When Ta2AlC (P63/mmc) is measured, the resistivity is 23 μΩ cm (273 K) and the resistivity is 25.6 μΩ cm (ceramic). We ran r²SCAN on Ta₂AlC [R3m, rhombohedral] and found that its resistivity from phonons at 300 K (in the basal plane) is 9.867 μΩ cm, its resistivity from phonons at 300 K (along c) is 58.39 μΩ cm, its electron-phonon coupling constant λ is 0.323 and its electrons' mean free path at 300 K is 10.64 nm.

When Hf₂GeS₄Se₂ [Cm, monoclinic] is calculated with r²SCAN+D3(BJ), the lattice constant a is 6.392 Å, the lattice constant b is 10.82 Å, the lattice constant c is 6.065 Å, the density is 5.667 g/cm³, the mean distance to the nearest neighbour is 2.407 Å and the β of the conventional cell is 90.79 °.

When ordered SnCdSe₀.₅Te₁.₅ [Pm, monoclinic] is calculated with r²SCAN+rVV10, the energy of formation is -0.36 eV/atom.

We ran GGA-PBEsol on Ni₂Fe₃ [Immm, orthorhombic] and found that its lowest optical phonon at the zone centre (negative if imaginary) is 119.0 cm⁻¹.

When RhAlCl₆ [C2, monoclinic] is calculated with LDA, the energy of formation is -1.46 eV/atom.

When V₂PdAuS₄ [P3̄m1, trigonal] is calculated with PET-MAD-S 1.6 (machine-learned potential), the volume is 16.4 Å³/atom.

When CdN6 [C2] (+2.4% uniaxial strain along [100]) is calculated with SevenNet-l3i5+D3(BJ) (machine-learned potential), the volume is 14.0 Å³/atom.

When ordered Hg₀.₅Zn₀.₅S [Cm, monoclinic] is calculated with HSE06 (remark: without LO-TO splitting), the top optical phonon is 318 cm-1.